DFT results

rVV10 gives a sodium-on-platinum substitution in rhombohedral PtTe [R-3m] (1 in 14) a ΔE_sub of 1.11 eV.
r²SCAN predicts that F substituting for O (next to 1 Fe and 1 Mn) in Sr3MnFeO7 [I4mm] (1 in 28) (remark: doubtful) has a ΔE_sub of -2.14 eV.
LDA gives Sb substituting for Sn (site 1 of 6) in Sn3Ge2 [C2] (1 in 18) (remark: doubtful: it includes the strain energy of another functional's geometry) a ΔE_sub of 0.36 eV.
r²SCAN gives an aluminum-on-indium substitution (site 1 of 2) in triclinic Cu2HgIn2S5 [P1] (1 in 8) a ΔE_sub of -1.17 eV.
HSE06 predicts that In substituting for Si in Na4MgSi2Se6 [C2] (1 in 4) (remark: doubtful: it includes the strain energy of another functional's geometry) has a ΔE_sub of 1.34 eV.
PET-MAD-S 1.6 (machine-learned potential) gives a tellurium-on-gallium substitution in gallium antimonide (GaSb) (1 in 16) a ΔE_sub of 2.48 eV.
MACE-MPA-0 (machine-learned potential) predicts that C substituting for P (site 2 of 2) in Al7P2As3Sb2 [R3m] (1 in 8) has a ΔE_sub of 2.18 eV.
BEEF-vdW gives a tin-on-tellurium substitution in hexagonal gallium telluride [P6_3/mmc] (1 in 16) a ΔE_sub of 1.83 eV.
r²SCAN gives an aluminum-on-chromium substitution in hexagonal Cr2GaN [P6_3/mmc] (1 in 16) (remark: doubtful: the cells may be in different spin or electronic states, so their differences needn't come from the stated change) a ΔE_sub of -0.37 eV.
PET-OMat-S (machine-learned potential) gives a germanium-on-aluminum substitution in tetragonal LaZn2Al2 [I4/mmm] (1 in 10) a ΔE_sub of -0.02 eV.
rev-vdW-DF2 predicts that an aluminum-on-palladium substitution (4-fold site) in trigonal palladium silicide (Pd2Si) [P31m] (1 in 18) (remark: doubtful: it includes the strain energy of another functional's geometry) has a ΔE_sub of 1.13 eV.
optB88-vdW gives a cobalt-on-iron substitution in tetragonal FeAl3Si2 [I4cm] (1 in 4) (remark: doubtful: it includes the strain energy of another functional's geometry) a ΔE_sub of 0.12 eV.
r²SCAN gives Al substituting for Ge in V7Ge [Pm-3] (1 in 4) a ΔE_sub of 0.88 eV.
HSE06 predicts that a chromium-on-vanadium substitution in tetragonal VAgGa [P4/nmm] (1 in 8) has a ΔE_sub of 1.34 eV.
r2SCAN+rVV10 gives a cobalt-on-rhodium substitution (12-fold site) in monoclinic Rh3CuGa4 [C2/m] (1 in 12) (remark: doubtful: it includes the strain energy of another functional's geometry) a ΔE_sub of 1.10 eV.
r²SCAN gives Cr substituting for Al in delafossite CuAlO2 [R-3m] (1 in 16) a ΔE_sub of 2.17 eV.